Compound; Case; Theory; Remark; Result
(2×1) Si(100) with H on every dimer atom, one each; "etch step (*Si)2Si(OH)2 + H2O(g) + NH3(g) → (*Si)Si(OH)3 + *SiH + NH3(g) (H2O breaking the Si-Si back bond, with NH3 as the proton's relay; once the site has reacted with 1 H2O), lateral cell area of 1.18 nm²"; HSE06-D3(BJ)//r2SCAN+rVV10 with a CCSD(T) cluster correction; "r2SCAN+rVV10 missed its lab check on barriers; a higher saddle may lie on the way; the saddle covers only part of the step"; "energy barrier from the adsorbed state 1.13 eV; TS energy relative to separated reactants 0.18 eV; backward barrier from the adsorbed product state 1.47 eV"
amorphous Si3N4, surface groups: 4.3 NH2/nm² + 4.3 NH/nm²; reaction N-H* + Ru(PhEt)(Et-chd) → N-Ru(PhEt)(Et-chd·H)* (Ru(PhEt)(Et-chd) = (1-ethyl-1,4-cyclohexadiene)(ethylbenzene)ruthenium), lateral cell area: 1.16 nm²; rev-vdW-DF2//r2SCAN+rVV10; "r2SCAN+rVV10 missed its lab check on barriers; a lower path may exist; crowded by its periodic images; its edge-sharing tetrahedra may be unusually reactive; one patch of a glass that a learned potential made; the slab has a lower form"; reaction barrier from the adsorbed state 1.70 eV
α-quartz SiO2(0001) with 9.7 geminal silanols per nm²; etch step (*O)2SiF2 + HCl(g) + H2O(g) → (*O)SiClF2 + *OH + H2O(g) (HCl breaking the Si-O back bond, with H2O as the proton's relay), 1.44 nm² cell; HSE06-D3(BJ)//r2SCAN+rVV10 with a CCSD(T) cluster correction; "r2SCAN+rVV10 missed its lab check on barriers; a higher saddle may lie on the way; a lower adsorbed state, with the proton already passed, may exist; the saddle covers only a later part of the step"; activation energy E_a with respect to the adsorbed reactant state 1.69 eV
clean (100)-oriented TiN surface; reaction benzaldehyde → C7H5O* + H* (by C-H scission, on the surface's metal atoms), lateral cell area: 1.16 nm²; RPBE//r2SCAN+rVV10; r2SCAN+rVV10 missed its lab check on barriers; "reaction barrier from the adsorbed state 1.62 eV; TS energy relative to separated reactants 1.51 eV"